We ran r2SCAN on N at the asymmetric 60° grain boundary (-9 3 4)/(-5 -1 20) in C11b MoSi2 (lowest arrangement found, 3.32 solute atoms per nm²) (remark: the solute changed the boundary's structure) and found that its smallest distance between an nitrogen atom and any silicon atom is 1.74 Å and its mean Voronoi cell volume of solute N is 10.1 Å^3.
We ran r2SCAN on the N interstitial at the (011) twin boundary of MnP-type NiSi (3.01 solute atoms per nm²) (remark: the solute changed the boundary's structure) and found that its smallest distance between an nitrogen atom and any silicon atom is 1.74 Å, its smallest distance between an nitrogen atom and any nickel atom is 1.96 Å, its Q_Bader of solute N is -2.02 e and its expansion normal to the boundary relative to the clean boundary is 0.32 Å.